Task: estimate the r2SCAN+rVV10//rev-vdW-DF2 result for the reaction Si3H8* → SiH3SiHSiH3* + H* on Si-terminated hexagonal MoSi2(10-11) (remark: not checked against measurements).
Answer: reaction energy (each species adsorbed separately) -1.40 eV

Task: estimate the r2SCAN+rVV10//rev-vdW-DF2 result for the O-transfer step from adsorbed CCCH(O)O to the Mo(321) surface, CCCH(O)O* → CCCHO* + O* (remark: not checked against measurements).
Answer: reaction energy (each species adsorbed separately) -1.49 eV

Task: estimate the optB88-vdW//rev-vdW-DF2 result for H abstraction from NH3* forming NH2* and H* on Rh(111) functionalized with 1.9 acac per nm² (1.57 nm² cell, acac: acetylacetonate) (remark: not checked against measurements).
Answer: reaction energy (each species adsorbed separately) 0.39 eV

Q: What does rev-vdW-DF2//r2SCAN+rVV10 give for the reaction GaMe3 → C3H8Ga* + H* (by C-H scission, on the surface's metal atoms; GaMe3 = trimethylgallium) on pristine TiN(100) (simulation cell cross-section 1.16 nm²) (remark: not checked against measurements)?
A: The reaction energy (from the separated reactants to the adsorbed products) is -0.05 eV.